{"formula": "PtAsP", "sg": "P2₁/c, #14", "xc": "DFT (r2SCAN)", "modulus of rigidity [GPa]": 98.2, "Young's modulus (Y) [GPa]": 245, "Poisson ratio": 0.25, "volumetric mass density [g/cc]": 9.61, "bulk modulus [GPa]": 162, "A^U": 0.65}